Computed values

* CrTi3C2N2 (P4mm): TM density of states within about 0.4 eV of the Fermi energy 0.239 states/eV per atom, largest single-site spin moment (m_max) 2.210 μB
* VRuNiGa (100) (I-4m2), 3.8 Å film: DFT-PBEsol γ_surf 2.44 J/m^2
* 4H hexagonal Ag, Lu at a substitutional site (LuAg) (site 2 of 2), 1 in 36: r²SCAN+D3(BJ) (remark: doubtful) ΔE_sub -0.74 eV
* WO3 (R-3c): DFT (r2SCAN) cell parameter a 5.253 Å, c-axis length 13.19 Å, ρ_calc 7.327 g/cm3, average nearest-neighbor distance ⟨d_NN⟩ 1.906 Å, average nearest-neighbor distance around W (CN = 6) 1.906 Å [lab value: WO3 (monoclinic, P21/c): density = 7.2 g/cm³]
* Ga3Bi (0001) (P6_3/mmc), 9.2 Å film: DFT-PBEsol E_vac − E_F 4.02 eV
* Ca4BiTe2Br (100) (I4/mmm), 6.3 Å film: GAM IP 4.20 eV
* MgCd5S4Te2 (P3m1), neutral vacancy on the S sublattice (VS) (site 4 of 4), 36-atom cell, from the pure elements: hybrid DFT (HSE06) ΔE_f 3.08 eV
* Ti6C3O2 (C2/m): MACE-MPA-0 (machine-learned potential) wavenumber of the lowest-lying optical phonon at the Brillouin zone centre (negative if imaginary) 198.8 cm⁻¹